Formula	Space group	Case	Method	Remark	Result
PbPd2Sc2	P4/mbm, no. 127	-	r²SCAN	-	density of states within about 0.4 eV of the Fermi level 0.476 states/eV per atom; shear modulus (Hill average) 34.83 GPa; Young's modulus (Hill average) 93.92 GPa; elastic constant C11 155.8 GPa; elastic constant C12 83.94 GPa; elastic constant C13 77.58 GPa
ZrPdSb2	P4/nmm, no. 129	-	GGA-PBEsol	-	lowest optical phonon at the zone centre (negative if imaginary) 63.63 cm⁻¹
neptunium diantimonide	Cmce, no. 64	(110) surface plane, 4.3 Å thick layer	GGA-PBEsol	-	density of states within about 0.4 eV of the Fermi level 2.307 states/eV per atom; spin polarisation near the Fermi level 94.02 %; largest spin moment on one atom 3.668 μB
Cu2AuMg	P4/mmm, no. 123	neutral V_Cu, 32 atoms per supercell	AM05	-	density of states within about 0.4 eV of the Fermi level 0.302 states/eV per atom
AuPt2	-	(0001)-oriented film, parent-cubic {111} orientation, thickness of about 14 Å, with replacement of the outermost platinum by iridium	DFT-LDA	-	calculated band gap 0.0 eV
Sn6MgCa	P4/mmm, no. 123	Y_Ca, 1 out of 4	r²SCAN	-	density of states within about 0.4 eV of the Fermi level 0.440 states/eV per atom
Sc3Ca2Se6	C2/m, no. 12	-	PET-MAD-S 1.6 (machine-learned potential)	-	shear modulus (Hill average) 37.26 GPa; Young's modulus (Hill average) 89.97 GPa; Poisson's ratio (Hill average) 0.207; longitudinal speed of sound in a polycrystal 4.886 km/s; transverse speed of sound in a polycrystal 2.969 km/s; elastic Debye temperature 335.8 K
ZrNiSi2	Cmcm	(001) surface, 5.7 Å film	r²SCAN	-	work function 4.5 eV
Al3AgNi2	P4/mmm, no. 123	(110) surface plane, 10.2 Å thick layer	r²SCAN	-	mean distance to the nearest neighbour 2.487 Å; distance between the film's outermost nuclei 8.297 Å; shortest distance between two atoms 2.359 Å
MoWS2Se2	C2/m, no. 12	-	rVV10	-	hole mass (harmonic mean over directions) 0.908 m_e; shear modulus (Hill average) 27.42 GPa; Young's modulus (Hill average) 70.07 GPa; Poisson's ratio (Hill average) 0.278
MgK2H3F	Immm, no. 71	-	PET-MAD-S 1.6 (machine-learned potential)	-	volume 15 Å³ per atom
Mn2Nb Laves phase	-	neutral V_Mn (site 2 of 2), supercell of 36 atoms, under niobium-rich conditions	SCAN	doubtful: it includes the strain energy of another functional's geometry	defect formation energy 2.2 eV
Au2Ti	I4/mmm, no. 139	(101) surface plane, 6.3 Å thick layer	HSE	doubtful: it includes the strain energy of another functional's geometry	surface energy 1.8 J/m²
LaRh2Cu4	I4/mmm	-	GGA-PBEsol	-	density of states within about 0.4 eV of the Fermi level 0.754 states/eV per atom
diantimony triselenide	P21/m, no. 11	P_Se (site 3 of 3), 1 out of 24	r²SCAN	doubtful: the cells may differ in a second way, such as a distortion that only some of them made, so their differences needn't come from the stated change	substitution energy 1.2 eV
Sn2PbSSe2	I4/mmm, no. 139	(110) surface plane, 8.9 Å thick layer	GGA-PBEsol	-	surface energy 0.3 J/m²
In6NP3As2	Pm, no. 6	Sn_In (site 2 of 6), 1 out of 12	optB88-vdW	doubtful: it includes the strain energy of another functional's geometry	substitution energy 0.3 eV
GaAgMgCa	F-43m, no. 216	Au_Ag, 1 out of 8	r²SCAN	-	substitution energy -0.9 eV
Rh2MnTi3	P4/mmm, no. 123	-	MS-PBEl	-	density of states within about 0.4 eV of the Fermi level 0.708 states/eV per atom
SrPd2Sb	Pnma	(100) surface, 3.9 Å film	HISS+SOC	doubtful: it includes the strain energy of another functional's geometry	surface energy 0.9 J/m²
HPbOI	-	P substituting for O in a sheet, 16.7% P	r²SCAN	doubtful	work function 5.0 eV
Ni2HfSi2	I4/mmm, no. 139	Ge_Si, 1 out of 18	PET-OMat-S (machine-learned potential)	-	substitution energy 0.7 eV
A15 niobium-three-tin	-	Be_Sn, 1 out of 8	r²SCAN	-	lattice constant a 5.277 Å; mean distance from the doped site to its 12 nearest neighbours 2.832 Å; change in volume per atom -1.567 %
LiHFeAsO5	P-1	-	M08-HX	not the ground state	calculated widest gap near the Fermi level 7.810 eV; calculated gap between filled and empty levels 7.810 eV; largest spin moment on one atom 4.475 μB